Formula & System & Method & Result \\
\hline
gaseous Mo(CO)(PF3)⁻ & doublet, anion of: carbonyl(trifluorophosphine)molybdenum & ωB97X-D3(BJ) & Mo–C distance 1.861 Å; Mo–P distance 2.144 Å; C–Mo–P valence angle 82 deg \\
gaseous Mo(C6H6)2⁺ & doublet, cation of: bis(benzene)molybdenum & ωB97X-D3(BJ) & center–ligand internuclear distance R(Mo–C) 2.269 Å; C6H6-Mo-C6H6 angle 180 degrees \\
gaseous Mo(CNMe)⁻ & quartet, anion of: (methyl isocyanide)molybdenum & ωB97X-D3(BJ) & center–ligand internuclear distance R(Mo–C) 1.909 Å \\
the gas-phase silylation Mo(CH2CHCH2)Cp(CO)2 + Si2H6 → Mo(SiH3)Cp(CO)2 + SiH3CH2CHCH2 & - & ωB97X-D3(BJ) & length of the first reactant's molybdenum–carbon bond undergoing reaction 2.20 Å; Mayer bond order in reactant 1 of the Mo–C bond involved in the reaction 1.98; q$_{Hirshfeld}$(Mo) in the first reactant 0.38 e; d(Si–Si) of the reacting bond in the second reactant 2.33 Å; Mayer bond index of the reacting Si–Si bond of the second reactant 0.95; reaction-site Si charge in the second reactant from Hirshfeld population analysis 0.2 e \\